Compound, Space group, System, Theory, Lowest optical phonon at the zone centre (negative if imaginary) [cm⁻¹]
alpha-GeTe, "R3m, rhombohedral", under biaxial strain of -1.5% in the (0001) plane, DFT (PBEsol), 91.60
hcp Rh, -, -, GFN1-xTB (tight binding), 90.45
bismuth antimonide Bi₃Sb, "Pm, monoclinic", -, DFT (PBEsol), 23.60
ruthenium iron telluride RuFeTe₄, "P2/m, monoclinic", +2% axial strain in the [010] direction, MACE-MPA-0 (machine-learned potential), 91.58